First-principles data

chalcopyrite MgGeAs2, at 0.5 GPa; r2SCAN; me* 0.11 m_e